Simulation summary

At the DFT-HSE06 level, a neutral Y-on-Ir antisite defect in IrRhY₂ (P4/mmm, tetragonal) (32-atom host supercell, chemical potentials taken from the elemental phases) (remark: doubtful: it includes the strain energy of another functional's geometry) shows a defect formation energy of 3.04 eV.

At the DFT (LDA) level, a neutral Li interstitial defect in Si₅Sn (Cmc2₁, orthorhombic) (supercell of 36 atoms, under tin-rich conditions) (remark: doubtful: it includes the strain energy of another functional's geometry) shows a defect formation energy of -0.38 eV.

According to PET-OMat-S (machine-learned potential), a neutral Au-on-Pd antisite defect in Ag₄AuPd (C2/m, monoclinic) (36-atom host supercell, chemical potentials taken from the elemental phases) has a defect formation energy of 0.11 eV.

At the AM05 level, the neutral Ge vacancy (site 4 of 5) in Ge₅Si₁₁ (Cm, monoclinic) (supercell of 32 atoms, under germanium-rich conditions) (remark: doubtful: it includes the strain energy of another functional's geometry) shows a defect formation energy of 2.72 eV.